Simulation summary

formula & system & theory & remark & optical band gap widening of the undoped host with the same number of electrons in the rigid-band model [eV] & rigid-band electron optical effective mass of the undoped host at equal carrier density [m0] & unscreened plasma energy of the undoped host in the rigid-band approximation at the same electron concentration [eV] \\
\hline
In2O3 (Ia-3) with Ta on 3.12% of the In sites (9.5×10²⁰ cm⁻³) & periodic array of neutral dopants, site beside 6 O, at the undoped r2SCAN lattice, site symmetry 2, no spin-orbit coupling & r2SCAN & the same calculation in HSE06 missed its lab check; another form is close in energy, and other methods may prefer it & 1.716 & 0.463 & 2.38 \\